We ran optB88-vdW on AgPd2Zn (Fm-3m) and found that its energy of formation is -0.30 eV per atom.
We ran GGA-PBEsol on Ag1 F6 In1 V1 (F$\bar{4}$3m, no. 216) and found that its energy of formation is -2.19 eV per atom.
When Co2 Fe3 Ni1 (P$\bar{3}$m1, no. 164) is calculated with GGA-PBEsol, the energy of formation is 0.03 eV per atom.
We ran GGA-PBEsol on Sr6SnSiO2 (P4/mmm) and found that its energy of formation is -1.48 eV per atom.
We ran r²SCAN+D4 on CH6F6N3Bi (R-3m) and found that its energy of formation is -1.17 eV per atom.
We ran HSE on ScAuHg (P4/mmm) (remark: doubtful: it includes the strain energy of another functional's geometry) and found that its energy of formation is -0.57 eV per atom.
When AuZn5 (P-62m) is calculated with RPA@r²SCAN, the energy of formation is -0.13 eV per atom.
We ran r²SCAN+rVV10 on Ag5 Ni1 Rh4 (P3m1, no. 156) (remark: doubtful: it includes the strain energy of another functional's geometry) and found that its energy of formation is 0.17 eV per atom.